Calculated properties

Al-doped m-ZrO2 (space group P21/c), 6.25 cat.% Al, with 1.56% compensating and 1.56% uncompensated vacancies on the O sites, stress-free, Zr30Al2O62 SQS supercell, one configuration by r2SCAN+rVV10 => Q_Bader(Al), mean 2.59 e, Q_Bader(Zr), mean 2.64 e, Q_Bader(O), mean -1.36 e